At the HSE06 + spin-orbit coupling level, Sn3As2S6 in P-3, No. 147 shows an intrinsic σ/τ along the a axis at 600 K of 0.0056 ×10¹⁸ per Ω m s, an intrinsic σ/τ along the a axis at 900 K of 0.11 ×10¹⁸ per Ω m s, a c-axis electrical conductivity per relaxation time σ/τ of the undoped material at 600 K of 0.0051 ×10¹⁸ per Ω m s and a c-axis electrical conductivity per relaxation time σ/τ of the undoped material at 900 K of 0.11 ×10¹⁸ per Ω m s.